Simulation summary

[HSE06+rVV10 on r²SCAN+rVV10 geometries] Cr adatom on freestanding pristine h-BN monolayer, biaxially stretched by 2% (remark: not checked against measurements; assumes that the spin changes freely): permeation barrier across the sheet, referenced to the landing site = 5.98 eV
[RPBE-D3(0) on r²SCAN+rVV10 geometries] isolated H atom on suspended monolayer h-BN with one B monovacancy (remark: r2SCAN+rVV10 missed the one such barrier measured; the top is no saddle, but the path's highest minimum; only between two bound sites, not for getting free; leaving the opening costs more; partly strain, at r2SCAN+rVV10's lattice constant): activation energy for crossing the sheet from the site where it lands = 0.00 eV
[HSE06-D3(BJ) on r²SCAN+rVV10 geometries] single C atom on free-standing 1L h-BN with a four-atom vacancy of one B plus its three first neighbours (remark: r2SCAN+rVV10 missed the one such barrier measured; bonds of the sheet break open; the top is no saddle, but the path's highest minimum; only between two bound sites, not for getting free; leaving the opening costs more; partly strain, at r2SCAN+rVV10's lattice constant): activation energy for crossing the sheet from the site where it lands = 0.00 eV
[r²SCAN+rVV10] one Pb atom on a free-standing pristine PtS2 monolayer with the octahedral 1T structure (remark: not checked against measurements): permeation barrier across the sheet, referenced to the landing site = 3.63 eV
[rev-vdW-DF2 on r²SCAN+rVV10 geometries] one Pb atom on free-standing monolayer 1H-WSe2 with O in place of one Se of the upper face (remark: not checked against measurements; assumes that the spin changes freely): permeation barrier through the sheet from the upper side, relative to the adsorption site where the atom lands = 5.77 eV, activation energy for passing through the sheet from below, starting from the landing site = 5.54 eV
[HSE06+rVV10 on r²SCAN+rVV10 geometries] one Pt atom on free-standing monolayer 1H-MoS2 with two S vacancies, one in each face and as close as they can be, at 2% biaxial tension (remark: not checked against measurements; the top is a crossing of two electronic states; leaving the opening costs more): permeation barrier across the sheet, referenced to the landing site = 1.19 eV
[RPBE on r²SCAN+rVV10 geometries] one Ga atom on free-standing monolayer 1H-MoS2 with O in place of both S atoms of one column (remark: not checked against measurements): permeation barrier across the sheet, referenced to the landing site = 5.06 eV
[RPBE on r²SCAN+rVV10 geometries] Nb single atom + V_Se(top) + V_Se(bottom), nearest pair, in free-standing 1T-PtSe2 monolayer (remark: not checked against measurements; may not be converged; a trap on the path costs more to leave): permeation barrier across the sheet, referenced to the landing site = 1.10 eV
[RPBE on r²SCAN+rVV10 geometries] Ga single atom + V_Se(top) + V_Se(bottom), nearest pair, in free-standing 1T-PtSe2 monolayer (remark: not checked against measurements; leaving the opening costs more): permeation barrier across the sheet, referenced to the landing site = 0.86 eV
[r²SCAN+rVV10] one Re atom on free-standing monolayer 1T-HfSe2 with two Se vacancies, one in each face and as close as they can be (remark: not checked against measurements; the empty opening is metastable; leaving the opening costs more): permeation barrier across the sheet, referenced to the landing site = 1.22 eV